We ran PBE on intermetallic CuSc (Cmcm, no. 63) and found that its density of states within about 0.2 eV of the Fermi energy is 0.836 states/eV per atom.
We ran PBEsol on a neutral Si vacancy defect (next to 4 Ni) in CoNi₃Si₈ (cobalt nickel silicide) (Cmmm, no. 65) (24-atom cell) and found that its density of states within about 0.4 eV of the Fermi energy is 0.276 states/eV per atom.